Simulation summary

Nb₂Ta₂AlGa (P3̄m1, No. 164), 2 + 2 superlattice by PBEsol -> density of states N(E) averaged over approximately EF ± 0.4 eV 0.724 states/eV per atom
Zr₄Pt₄SiGe₃ (Pm, No. 6) by r²SCAN -> volume per atom 16.9 Å³/atom
TiCuAu (P6/mmm, No. 191), 2 + 2 superlattice by r²SCAN -> volume per atom 15.3 Å³/atom
LiBaCaCuO₄ (Pmm2, No. 25), 2 + 2 superlattice by HSEsol -> calculated energy band gap 1.75 eV